## polar orthorhombic (Pca21) Hf$_{0.5}$Zr$_{0.5}$O$_{2}$ with Al on 6.25% of the cation sites and F on 3.12% of the anion sites, stress-free, one quasi-random Hf15Zr15Al2O62F2 cell
r²SCAN+rVV10 results
mean Born effective charge of Al: 3.39 e
mean Born effective charge of Hf: 5.19 e
mean Born effective charge of Zr: 5.28 e
mean Born effective charge of O: -2.59 e
mean Born effective charge of F: -1.48 e